{"formula": "monoclinic In4Sb2Te9", "sg": "C2/m", "xc": "DFT-LDA", "remark": "doubtful: it includes the strain energy of another functional's geometry", "energy of mixing ΔE_mix (reference states: Sb2Te3 and In2Te3, both in space group P-3m1) [meV atom⁻¹]": -16.31}